tetragonal PSnSr4 in P4/mmm, #123 / r²SCAN / intraband plasma frequency: 1.06 eV / root-mean-square Fermi velocity: 2.88 ×10⁵ m/s / product of resistivity and mean free path: 130 ×10⁻¹⁶ Ω m² / plasma frequency along the direction where it is lowest: 1.01 eV / ħω_p (max): 1.08 eV / ρ × λ (best axis): 125 ×10⁻¹⁶ Ω m²
SrZn in Cmcm / r²SCAN / intraband plasma frequency: 3.33 eV / root-mean-square Fermi velocity: 5.02 ×10⁵ m/s / product of resistivity and mean free path: 24.1 ×10⁻¹⁶ Ω m² / plasma frequency along the direction where it is lowest: 1.91 eV / ħω_p (max): 5.08 eV / ρ × λ (best axis): 11.1 ×10⁻¹⁶ Ω m²
orthorhombic Ga3SnY4 in Imm2, #44 / r²SCAN / intraband plasma frequency: 2.23 eV / product of resistivity and mean free path: 34.5 ×10⁻¹⁶ Ω m² / plasma frequency along the direction where it is lowest: 1.42 eV / ρ × λ (best axis): 21.3 ×10⁻¹⁶ Ω m²
tetragonal AuLa4Rh in P4/mcc, #124 / r²SCAN / intraband plasma frequency: 2.58 eV / root-mean-square Fermi velocity: 2.88 ×10⁵ m/s / product of resistivity and mean free path: 22.9 ×10⁻¹⁶ Ω m² / plasma frequency along the direction where it is lowest: 2.56 eV / ħω_p (max): 2.62 eV / ρ × λ (best axis): 21.7 ×10⁻¹⁶ Ω m²
rhombohedral BaLa2Pt in R3m, #160 / r²SCAN / intraband plasma frequency: 1.67 eV / root-mean-square Fermi velocity: 2.38 ×10⁵ m/s / product of resistivity and mean free path: 45.7 ×10⁻¹⁶ Ω m² / plasma frequency along the direction where it is lowest: 1.41 eV / ħω_p (max): 1.79 eV / ρ × λ (best axis): 42.6 ×10⁻¹⁶ Ω m²
rhombohedral NSc2 in R-3m, #166 / r²SCAN / intraband plasma frequency: 2.99 eV / root-mean-square Fermi velocity: 3.17 ×10⁵ m/s / product of resistivity and mean free path: 18.1 ×10⁻¹⁶ Ω m² / plasma frequency along the direction where it is lowest: 0.99 eV / ħω_p (max): 3.60 eV / ρ × λ (best axis): 12.6 ×10⁻¹⁶ Ω m²
monoclinic AlCu3Y3 in C2/m, #12 / r²SCAN / intraband plasma frequency: 2.43 eV / root-mean-square Fermi velocity: 2.53 ×10⁵ m/s / product of resistivity and mean free path: 22.9 ×10⁻¹⁶ Ω m² / plasma frequency along the direction where it is lowest: 1.47 eV / ħω_p (max): 3.54 eV / ρ × λ (best axis): 11.0 ×10⁻¹⁶ Ω m²
rhombohedral AgAu2Ba6P in R3, #146 / r²SCAN / intraband plasma frequency: 0.98 eV / root-mean-square Fermi velocity: 1.90 ×10⁵ m/s / product of resistivity and mean free path: 103 ×10⁻¹⁶ Ω m² / plasma frequency along the direction where it is lowest: 0.87 eV / ħω_p (max): 1.18 eV / ρ × λ (best axis): 73.5 ×10⁻¹⁶ Ω m²
monoclinic AgMgSr4 in P2_1/m, #11 / r²SCAN / intraband plasma frequency: 2.31 eV / root-mean-square Fermi velocity: 3.24 ×10⁵ m/s / product of resistivity and mean free path: 32.4 ×10⁻¹⁶ Ω m² / plasma frequency along the direction where it is lowest: 2.01 eV / ħω_p (max): 2.51 eV / ρ × λ (best axis): 27.2 ×10⁻¹⁶ Ω m²
V7Si in I4/mmm / r²SCAN / intraband plasma frequency: 3.37 eV / root-mean-square Fermi velocity: 2.05 ×10⁵ m/s / product of resistivity and mean free path: 9.82 ×10⁻¹⁶ Ω m² / plasma frequency along the direction where it is lowest: 2.79 eV / ħω_p (max): 3.63 eV / ρ × λ (best axis): 8.75 ×10⁻¹⁶ Ω m²
monoclinic GeLa2Si in C2/m, #12 / r²SCAN / intraband plasma frequency: 2.43 eV / root-mean-square Fermi velocity: 3.18 ×10⁵ m/s / product of resistivity and mean free path: 28.0 ×10⁻¹⁶ Ω m² / plasma frequency along the direction where it is lowest: 2.23 eV / ħω_p (max): 2.69 eV / ρ × λ (best axis): 23.8 ×10⁻¹⁶ Ω m²
monoclinic AgBa8Mg2 in C2/m, #12 / r²SCAN / intraband plasma frequency: 1.03 eV / root-mean-square Fermi velocity: 1.60 ×10⁵ m/s / product of resistivity and mean free path: 80.3 ×10⁻¹⁶ Ω m² / plasma frequency along the direction where it is lowest: 0.99 eV / ħω_p (max): 1.06 eV / ρ × λ (best axis): 76.0 ×10⁻¹⁶ Ω m²
tetragonal BaSr3Zn2 in P4mm, #99 / r²SCAN / intraband plasma frequency: 2.93 eV / root-mean-square Fermi velocity: 4.82 ×10⁵ m/s / product of resistivity and mean free path: 29.2 ×10⁻¹⁶ Ω m² / plasma frequency along the direction where it is lowest: 1.93 eV / ħω_p (max): 3.32 eV / ρ × λ (best axis): 22.9 ×10⁻¹⁶ Ω m²
monoclinic Ag2BaSr3 in C2/m, #12 / r²SCAN / intraband plasma frequency: 2.14 eV / root-mean-square Fermi velocity: 3.28 ×10⁵ m/s / product of resistivity and mean free path: 38.7 ×10⁻¹⁶ Ω m² / plasma frequency along the direction where it is lowest: 2.03 eV / ħω_p (max): 2.33 eV / ρ × λ (best axis): 34.7 ×10⁻¹⁶ Ω m²
monoclinic Ga3InY3 in C2/m, #12 / r²SCAN / intraband plasma frequency: 1.90 eV / root-mean-square Fermi velocity: 2.58 ×10⁵ m/s / product of resistivity and mean free path: 38.3 ×10⁻¹⁶ Ω m² / plasma frequency along the direction where it is lowest: 1.62 eV / ħω_p (max): 2.04 eV / ρ × λ (best axis): 32.8 ×10⁻¹⁶ Ω m²
TiFePtZn in F-43m / r²SCAN / intraband plasma frequency: 3.27 eV / root-mean-square Fermi velocity: 4.27 ×10⁵ m/s / product of resistivity and mean free path: 21.1 ×10⁻¹⁶ Ω m²